DFT results

compound	space group	case	functional	result
tetragonal TaW₄Mo₄	I4/mmm	-	DFT-r2SCAN	a 9.522 Å; unit cell dimension c 3.172 Å; theoretical density 15.01 g/cc; mean distance to the closest neighbouring atom 2.727 Å; separation of the closest pair of atoms 2.700 Å
tetragonal Ag₁₂CuIn₃	P4/mmm	-	DFT-r2SCAN	a 4.218 Å; unit cell dimension c 15.95 Å
triclinic MnI₄	P-1	vanadium substitutional on manganese, 1 in 6	rVV10	a 6.888 Å; b-axis length 7.484 Å; unit cell dimension c 7.493 Å; average of the 6 shortest interatomic distances from the doping site 2.748 Å; change in average atomic volume 0.099 %
rhombohedral dicalcium nitride hydride (Ca₂NH)	R-3m	-	DFT-HSE06	a 3.560 Å; unit cell dimension c 17.54 Å; theoretical density 2.463 g/cc; mean distance to the closest neighbouring atom 2.463 Å; separation of the closest pair of atoms 2.398 Å
CaMg14Hf	P-6m2	Li substituting for Mg (next to 2 Ca and 10 Mg), 1 in 28	DFT-r2SCAN	a 6.505 Å; unit cell dimension c 10.29 Å; average of the 12 shortest interatomic distances from the doping site 3.229 Å; change in average atomic volume -0.281 %
tetragonal Y₂Ni₄GeAs₃	P-4m2	Co_As defect (5-fold site), 16.7% Co	DFT-PBEsol	a 4.021 Å; unit cell dimension c 9.512 Å; average of the 5 shortest interatomic distances from the doping site 2.332 Å; change in average atomic volume -0.459 %
rhombohedral K₅LiSb₂	R-3m	-	DFT-PBEsol	a 5.921 Å; unit cell dimension c 29.02 Å; theoretical density 2.521 g/cc; mean distance to the closest neighbouring atom 3.224 Å; avg. NN distance (Sb) 2.631 Å
Ag2MnSnS4	I-4	Al substituting for Sn, 1 in 4	DFT-r2SCAN	a 5.752 Å; unit cell dimension c 11.14 Å; average of the 4 shortest interatomic distances from the doping site 2.263 Å; change in average atomic volume -2.356 %
RuO2	Pa-3	C substituting for O, 1 in 16	DFT-r2SCAN	a 4.850 Å; average of the 3 shortest interatomic distances from the doping site 1.942 Å; change in average atomic volume 0.740 %
tetragonal Ca₂Ir₄ZnGe₃	P-4m2	-	DFT-r2SCAN	a 4.174 Å; unit cell dimension c 10.24 Å
tetragonal EuCuOSe	P4/nmm	Ce_Eu defect, 1 in 8	DFT-PBEsol	a 3.925 Å; unit cell dimension c 8.670 Å; average of the 4 shortest interatomic distances from the doping site 2.177 Å; change in average atomic volume -0.557 %
CaIn2Bi2	P63/mmc	Mg substituting for Ca, 1 in 6	DFT-PBEsol	a 4.577 Å; unit cell dimension c 18.35 Å; average of the 6 shortest interatomic distances from the doping site 3.129 Å; change in average atomic volume -0.789 %
monoclinic Ag₅Hg₄P₈Cl₅	C2/m	-	DFT-r2SCAN	a 14.53 Å; b-axis length 11.01 Å; unit cell dimension c 6.302 Å
tetragonal CuZn₈	I4/mmm	In_Zn defect (next to 2 Cu and 10 Zn), 1 in 24	DFT-r2SCAN	a 8.171 Å; unit cell dimension c 3.823 Å; average of the 12 shortest interatomic distances from the doping site 2.782 Å; change in average atomic volume 3.081 %
tetragonal Sr₂Ir₃PtGa₄	P-4m2	-	DFT-r2SCAN	a 4.302 Å; unit cell dimension c 10.31 Å
tetragonal Ti₁₂AgZn₃	P4/mmm	Cu_Zn defect (site 2 of 2), 1 in 6	DFT-r2SCAN	a 4.011 Å; unit cell dimension c 16.10 Å; average of the 12 shortest interatomic distances from the doping site 2.817 Å; change in average atomic volume -0.384 %
hexagonal Hf₅Ir₃	P6₃/mcm	Au_Ir defect, 16.7% Au	DFT-r2SCAN	a 8.005 Å; unit cell dimension c 5.485 Å; average of the 11 shortest interatomic distances from the doping site 2.958 Å; change in average atomic volume 1.359 %
NiVO4	Imma	-	DFT-r2SCAN	a 5.696 Å; b-axis length 6.103 Å; unit cell dimension c 6.742 Å
InSnSb	R3m	-	DFT-r2SCAN	a 4.287 Å; unit cell dimension c 33.73 Å; theoretical density 6.593 g/cc; mean distance to the closest neighbouring atom 3.032 Å; separation of the closest pair of atoms 2.968 Å
tetragonal ZrTaV₂Ge₂	P4mm	Ti_Zr defect, 1 in 4	DFT-r2SCAN	a 3.626 Å; unit cell dimension c 7.175 Å; average of the 5 shortest interatomic distances from the doping site 2.649 Å; change in average atomic volume -1.398 %
monoclinic ScIn₆GaN₈	Pm	-	DFT-HSE06	a 6.067 Å; b-axis length 3.490 Å; unit cell dimension c 11.18 Å
orthorhombic InGaNSb	Pmn2₁	-	DFT-r2SCAN	a 3.878 Å; b-axis length 6.824 Å; unit cell dimension c 6.413 Å; theoretical density 6.269 g/cc; mean distance to the closest neighbouring atom 2.178 Å; separation of the closest pair of atoms 1.934 Å
MgIrCuAl	F-43m	-	DFT-r2SCAN	a 6.056 Å
trigonal BaSr₂Ti₃O₉	P-3m1	-	DFT-r2SCAN	a 5.577 Å; unit cell dimension c 6.824 Å
Mo₃S₅Te	-	P_S defect (site 3 of 5) in a sheet, 1 in 15	DFT-r2SCAN	a 3.257 Å; b-axis length 16.85 Å; thickness d from the bottommost to the topmost atom 3.535 Å; average of the 3 shortest interatomic distances from the doping site 2.398 Å; relative change in area per atom 0.849 %
monoclinic MgHgSe₂	P2₁/m	Li_Hg defect, 12.5% Li	DFT-r2SCAN	a 3.962 Å; b-axis length 6.895 Å; unit cell dimension c 7.173 Å; average of the 3 shortest interatomic distances from the doping site 2.463 Å; change in average atomic volume -0.968 %
rhombohedral SrPdF₆	R-3m	-	DFT-PBEsol	a 7.250 Å; unit cell dimension c 6.881 Å
rhombohedral CoSnF₆	R-3	Mn_Co defect, 1 in 4	DFT-r2SCAN	a 5.194 Å; unit cell dimension c 13.95 Å; average of the 6 shortest interatomic distances from the doping site 2.085 Å; change in average atomic volume 1.807 %
hexagonal WMo₃S₄Se₄	P-6m2	-	r²SCAN+D3(BJ)	a 3.237 Å; unit cell dimension c 25.39 Å
orthorhombic K₄Cu₂AsSb	Amm2	C_As defect, 1 in 4	DFT-r2SCAN	a 6.235 Å; b-axis length 10.20 Å; unit cell dimension c 7.461 Å; average of the 2 shortest interatomic distances from the doping site 1.865 Å; change in average atomic volume -1.797 %
TaNb9C5	P3m1	B substituting for C (site 2 of 5), 6.67% B	DFT-r2SCAN	a 3.134 Å; unit cell dimension c 24.93 Å; average of the 6 shortest interatomic distances from the doping site 2.232 Å; change in average atomic volume 0.323 %
rhombohedral Pd₃Cu₄	R-3	-	DFT-PBEsol	a 11.02 Å; unit cell dimension c 5.103 Å